We ran MACE-MPA-0 (machine-learned potential) on Pb₂RuLiO₆ in R3 (remark: doubtful: it relaxed to a cell whose proportions differ from the given one's by over 8%; without LO-TO splitting) and found that its maximum zone-center phonon frequency (no LO-TO splitting) is 541 cm^-1.
We ran PBEsol on Ca2ScTaO6 in P4/mmm and found that its V/N is 13 Å3/atom.